Computed values

When O on P's site in HgIn4P4S in R3m (site 3a at 0 0 0.05, in the growth that favours it most) is calculated with r2SCAN+rVV10 with HSE06 band edges, the formation energy with Fermi level at valence band top (charge +1) is 1.26 eV and the formation energy with Fermi level at valence band top (charge -1) is 3.33 eV.